Crystal & Symmetry & Method & Atomic volume [Å3/atom] \\
\hline
Sc5Ag4Tl intermetallic & P4/mmm & PET-MAD-S 1.6 (machine-learned potential) & 20.6 \\
rubidium trichlorostannate & P21/m & DFT-PBEsol & 32.2 \\
Zr5Fe4Rh intermetallic & P4/mmm & SevenNet-l3i5 (machine-learned potential) & 16.4 \\
Zr2RuGe2 (zirconium ruthenium germanide) & P4/mbm & PET-MAD-S 1.6 (machine-learned potential) & 17.5 \\
Co3Sn4 intermetallic & R-3m & DFT-r2SCAN & 17.9 \\
MgHf2Ir3 intermetallic & P4/mmm & r²SCAN+rVV10 & 16.5 \\
Ti5CrRh4 intermetallic & P4/mmm & MACE-MPA-0 (machine-learned potential) & 14.7 \\
MgTaOs2 intermetallic & P4/mmm & MS0 & 15.2 \\